Computed values

r2SCAN run on wurtzite aluminum nitride, Li at the Al position adjacent to a H interstitial defect, charge state -1 (remark: such values missed their lab check) finished: initial-state N 1s binding-energy shift from the perfect crystal (one atom 1.9 Å from the defect's centre) = 0.25 eV, initial-state N 1s binding-energy shift from the perfect crystal (mean over 3 atoms 2.1 Å from the defect's centre) = -1.53 eV, initial-state N 1s binding-energy shift from the perfect crystal (one atom 3.2 Å from the defect's centre) = -0.36 eV
r2SCAN run on h-boron nitride (P63/mmc, no. 194), Be at the B position adjacent to Si at the B position, at the experimental lattice parameters, charge state 0 (remark: such values missed their lab check) finished: initial-state N 1s binding-energy shift from the perfect crystal (one atom 0.9 Å from the defect's centre) = -1.35 eV, initial-state N 1s binding-energy shift from the perfect crystal (one atom 2.0 Å from the defect's centre, the lower in value of 2 sorts there) = -1.50 eV, initial-state N 1s binding-energy shift from the perfect crystal (one atom 2.0 Å from the defect's centre, the higher in value of 2 sorts there) = -0.05 eV, initial-state N 1s binding-energy shift from the perfect crystal (one atom 2.7 Å from the defect's centre) = 1.83 eV, initial-state N 1s binding-energy shift from the perfect crystal (one atom 2.8 Å from the defect's centre, the lower in value of 2 sorts there) = -1.81 eV, initial-state N 1s binding-energy shift from the perfect crystal (one atom 2.8 Å from the defect's centre, the higher in value of 2 sorts there) = 0.04 eV
r2SCAN run on β-silicon nitride, C at the Si position adjacent to Hf at the Si position, charge state -2 (remark: such values missed their lab check) finished: initial-state N 1s binding-energy shift from the perfect crystal (one atom 1.0 Å from the defect's centre) = -0.21 eV, initial-state N 1s binding-energy shift from the perfect crystal (one atom 2.0 Å from the defect's centre) = -0.30 eV, initial-state N 1s binding-energy shift from the perfect crystal (one atom 2.2 Å from the defect's centre) = -1.58 eV, initial-state N 1s binding-energy shift from the perfect crystal (one atom 2.5 Å from the defect's centre) = -3.35 eV, initial-state Si 2p binding-energy shift from the perfect crystal (one atom 2.7 Å from the defect's centre) = -1.09 eV, initial-state Si 2p binding-energy shift from the perfect crystal (one atom 2.8 Å from the defect's centre) = -0.65 eV
r2SCAN run on hexagonal gallium nitride, Cd at the Ga position adjacent to a N monovacancy, charge state +2 (remark: such values missed their lab check) finished: initial-state N 1s binding-energy shift from the perfect crystal (mean over 2 atoms 2.6 Å from the defect's centre, the lower in value of 2 sorts there) = 0.29 eV, initial-state N 1s binding-energy shift from the perfect crystal (one atom 2.6 Å from the defect's centre, the higher in value of 2 sorts there) = 0.37 eV, initial-state N 1s binding-energy shift from the perfect crystal (one atom 3.3 Å from the defect's centre) = 1.11 eV, initial-state N 1s binding-energy shift from the perfect crystal (mean over 2 atoms 3.4 Å from the defect's centre) = 1.12 eV, initial-state N 1s binding-energy shift from the perfect crystal (mean over 2 atoms 3.8 Å from the defect's centre) = 1.08 eV, initial-state N 1s binding-energy shift from the perfect crystal (mean over 2 atoms 4.0 Å from the defect's centre) = 1.13 eV